Calculated properties

Q: What does CHGNet 0.3.0 (machine-learned potential) give for the (100) surface of TaNbO5 (space group Pmn21) (3.9 Å film)?
A: The surface energy γ is 0.44 J/m2.

Q: What does r2SCAN meta-GGA give for Ni3In2Bi2 (space group C2/m)?
A: The cell volume per atom is 19.6 Å³ per atom.

Task: estimate the DFT-LDA result for a neutral Ta vacancy in TaZrS4 (space group P2/m) (24-atom cell).
Answer: density of states within about 0.4 eV of the Fermi energy 0.237 states/eV per atom

Task: estimate the GGA-PBEsol result for a (110)-oriented film of AlSb (thickness: approx. 9 Å).
Answer: unit cell dimension a 4.353 angstrom, b lattice parameter 6.155 angstrom, mean nearest-neighbour (NN) spacing 2.658 angstrom and distance between the outermost atomic planes 7.152 angstrom

Q: What does r²SCAN0 give for a neutral N interstitial (Nᵢ) in rhombohedral Zr₃Si₃N₈ (space group R3) (28-atom host supercell)?
A: The calculated energy of the lowest unoccupied state relative to the highest occupied state is 0.000 eV.

Task: estimate the LAK result for the (001) rock salt ScN surface (space group Fm-3m) (6.8 Å thick layer).
Answer: E_vac − E_CBM 3.01 eV

Task: estimate the DFT-LDA result for the (110) cubic MgNi₂Ga surface (space group Fm-3m) (8.3 Å thick layer) (remark: doubtful: it includes the strain energy of another functional's geometry).
Answer: surface energy γ 1.48 J/m2

Q: What does PET-OMAD-S (machine-learned potential) give for a neutral N vacancy (V_N) (site 1 of 2) in monoclinic Ti₅CN₄ (space group C2/m) (supercell size: 30 atoms, reference: pure elements)?
A: The E_form is 3.00 eV.

Task: estimate the GGA-PBE result for rhombohedral Al₄HfZrC₅ (space group R3m).
Answer: unit cell dimension a 3.342 angstrom and c-axis lattice parameter 41.07 angstrom

Task: estimate the RPBE result for omega-WB₂.
Answer: density of states within about 0.4 eV of the Fermi energy 0.274 states/eV per atom

Task: estimate the PBE0 result for a freestanding sheet of hexagonal BN (space group P-6m2) (2 layers thick) (remark: doubtful).
Answer: E_vac − E_CBM 0.64 eV
When BN (cubic, F-43m) is measured, the electron affinity is -0.3 eV.

Task: estimate the PBEsol+D3(BJ) result for a freestanding sheet of rhombohedral ordered In₀.₅Ga₀.₅Se (space group R3m) (2 layers thick).
Answer: calculated Eg^dir 1.064 eV